Simulation summary

Compound  Space group  Theory  Isotropic shear modulus μ (Hill approximation) [GPa]  Hill-averaged Young's modulus [GPa]  Elastic stiffness constant C$_{11}$ [GPa]  Elastic stiffness constant C$_{12}$ [GPa]  Elastic stiffness constant C$_{13}$ [GPa]  Elastic stiffness constant C$_{33}$ [GPa]
rhombohedral AlBP$_{2}$  R3m  SevenNet-l3i5 (machine-learned potential)  49.75  128.2  152.9  69.08  59.74  239.0